According to r²SCAN, Al3Ni2MgLa2 (#8) has a formation energy per atom of -0.48 eV/atom. At the r²SCAN level, TiYO3F (#12) shows a formation energy per atom of -3.75 eV/atom.